According to r2SCAN meta-GGA, an O atom (bonded to 4 In; 2.88 Å from the defect) at an O vacancy holding one H (charge +1; as H on metal; the missing O was bonded to 4 In; nearest metals In at 2.0 Å, In at 2.3 Å, In at 2.4 Å, In at 2.5 Å and In at 3.3 Å) in amorphous In-Ga oxide (In:Ga = 2:1) (remark: such values missed their lab check; a learned potential made the glass; includes a lasting rearrangement of the glass) has a ¹⁷O quadrupole coupling constant (C_Q) of -1.38 MHz and an asymmetry parameter of the nuclear quadrupole interaction of 0.30. At the r2SCAN meta-GGA level, tetragonal P42/nmc ZrO₂ with Ca substituting 6.25% of the cation sites and charge-compensating vacancies on 3.12% of the O sites (film constrained in plane to the (111) net of the polar phase, biaxially strained by 0%, own lowest-energy orientation, alloy modeled by one Zr₃₀Ca₂O₆₂ SQS) (remark: not checked against measurements; the tetragonal cell has distorted in this method) shows a calculated energy band gap (counting any defect levels) of 4.47 eV. At the r²SCAN+rVV10//rev-vdW-DF2 level, the reaction MeCpH* → (MeCp)* + H* on Al-terminated D023-ZrAl3(110) (MeCpH: 1-methylcyclopentadiene) (remark: not checked against measurements) shows a reaction energy E_rxn, non-interacting separate adsorbates of -0.39 eV. At the RPBE level, the interstitially F-doped (111) twin boundary in MnP-type NiSi (0.88 solute atoms/nm²) (remark: not checked against measurements) shows an E_seg at the most stable site vs. the same site type in bulk NiSi (negative if bound) of -1.50 eV. According to transition-state theory on PBEsol, an individual Zn adatom at the Ti(0001) B-step with triangular microfacets (remark: the same calculation in r2SCAN+rVV10 missed its lab check on barriers) has an intralayer hop rate per path on the terrace, 25 °C of 1.8e+10 s⁻¹ and an intralayer hop rate per path on the terrace, 100 °C of 5e+10 s⁻¹. At the harmonic transition-state theory on rev-vdW-DF2 level, the reaction IrF6* → IrF5* + F* on Ir(111) precovered with 21.3 B per nm² (1.03 nm² cell) (remark: this method missed its lab check on clean surfaces' barriers; the surface itself rearranges; the search may have missed a lower arrangement of the layer; may be too fast, as any rise to the separated fragments isn't counted) shows a log10 of the reactive sticking probability at 300 °C of 0.0. At the optB88-vdW on rev-vdW-DF2 geometries level, an ordered monolayer of the thiol C12H10S (R-SH → RS* + H*, R = biphenyl-4-yl, H* on a surface anion) on clean wz-ZnO(101̄0) surface (3.98 molecules/nm², 2 per cell) (remark: this kind of calculation missed its lab check; such changes were mostly too negative) shows a ΔΦ (vacuum level shift, no band bending) of -0.52 eV. At the HSE06 hybrid DFT level, the tellurium–tellurium complex (Te_Si–Te_Si) in elemental silicon-I (ground-state configuration in each charge state) shows an ε(0/+1) − Ev of 1.05 eV, a pressure coefficient of ε(+1/0) − EV of -13 meV/GPa and a pressure dependence of the (+1/0) level depth below EC, d(EC − ET)/dP of -4 meV/GPa.